Calculated properties

[PBEsol on HSE06 geometries] wurtzite zinc monoxide, Mn_Zn defect, charge +2, spin 3/2, about Cs symmetry, nucleus: Zn with 4 O at 1.93 to 2.15 Å, 3.27 Å from the atom with the most spin: ⁶⁷Zn electric quadrupole coupling e²qQ/h = 30.6 MHz, Voronoi spin population of the atom = 0.004 electrons
[PBEsol on HSE06 geometries] monoclinic InGaZnO4 (indium gallium zinc oxide) [P2/m, #10], Zn_In defect, Ga and Zn ordered in rows, charge +1, spin 1, on the In site with 6 O at a mean 2.19 Å, about Cs symmetry, nucleus: Zn with 6 O at 2.05 to 2.24 Å, part of the defect, 2.09 Å from the atom with the most spin: ⁶⁷Zn electric quadrupole coupling e²qQ/h = 10.8 MHz, Voronoi spin population of the atom = 0.080 electrons
[PBEsol on HSE06 geometries] diamond cubic elemental silicon, Zn_Si-Cu_i associate, charge 0, spin 1/2, about Cs symmetry, nucleus: Zn with 4 Si at 2.27 to 2.55 Å and 1 Cu at 2.32 Å, part of the defect, 2.55 Å from the atom with the most spin (remark: the sign means little, as η is near 1): ⁶⁷Zn electric quadrupole coupling e²qQ/h = -32.2 MHz
[HSE06 hybrid DFT] β-trisilicon tetranitride, Zn_Si defect, charge -1, spin 1/2, about Cs symmetry, nucleus: Zn with 4 N at 1.91 to 1.99 Å, part of the defect, 1.99 Å from the atom with the most spin: ⁶⁷Zn electric quadrupole coupling e²qQ/h = 16.1 MHz, asymmetry of the EFG tensor = 0.09, Voronoi spin population of the atom = 0.007 electrons, integrated s spin density inside the atomic PAW sphere = -0.003 electrons, local p-channel spin population (PAW-sphere projection) = -0.007 electrons, d-orbital spin population in the atom's PAW sphere = 0.017 electrons